Computed values

* CoF$_3$ (cobaltic fluoride) (#15): PBE, unrelaxed mean altermagnetic splitting in PBE 0.041 eV, largest altermagnetic splitting in PBE 0.20 eV, largest site moment in PBE 2.81 μB
* FeVO$_4$ (iron orthovanadate) (#109): PBE, unrelaxed mean altermagnetic splitting in PBE 0.171 eV, largest altermagnetic splitting in PBE 0.77 eV, spin polarisation of a current along its best direction in PBE 11 %, largest site moment in PBE 3.36 μB
* Rb$_2$CuNiF$_6$ (#5): PBE, unrelaxed mean altermagnetic splitting in PBE 0.027 eV, largest altermagnetic splitting in PBE 0.17 eV, largest site moment in PBE 1.51 μB
* Gd$_2$Sc$_2$OsCl$_4$ (#9): PBE, unrelaxed mean altermagnetic splitting in PBE 0.037 eV, largest altermagnetic splitting in PBE 0.14 eV, largest site moment in PBE 6.92 μB
* Mn$_2$CrCl$_6$ (#58): PBE, unrelaxed mean altermagnetic splitting in PBE 0.054 eV, largest altermagnetic splitting in PBE 0.28 eV, largest site moment in PBE 4.27 μB
* CsCrCl3 (Cc): PBE, unrelaxed mean altermagnetic splitting in PBE 0.020 eV, largest altermagnetic splitting in PBE 0.17 eV, largest site moment in PBE 3.37 μB
* Mn$_2$CrF$_6$ (#136): PBE, unrelaxed mean altermagnetic splitting in PBE 0.079 eV, largest altermagnetic splitting in PBE 0.20 eV, largest site moment in PBE 4.11 μB
* NiO (nickelous oxide) (#194): PBE, unrelaxed mean altermagnetic splitting in PBE 0.010 eV, largest altermagnetic splitting in PBE 0.12 eV, largest site moment in PBE 1.36 μB
* Ba$_4$Fe$_4$O$_9$F$_2$ (#5): PBE, unrelaxed mean altermagnetic splitting in PBE 0.062 eV, largest altermagnetic splitting in PBE 0.30 eV, largest site moment in PBE 3.39 μB
* MnI$_2$ (manganous iodide) (#58): PBE, unrelaxed mean altermagnetic splitting in PBE 0.057 eV, largest altermagnetic splitting in PBE 0.28 eV, largest site moment in PBE 4.40 μB
* Mn$_2$VO$_5$ (#15): PBE, unrelaxed mean altermagnetic splitting in PBE 0.053 eV, largest altermagnetic splitting in PBE 0.22 eV, largest site moment in PBE 3.88 μB
* Fe(OH)2F (Cc): PBE, unrelaxed mean altermagnetic splitting in PBE 0.030 eV, largest altermagnetic splitting in PBE 0.13 eV, largest site moment in PBE 3.67 μB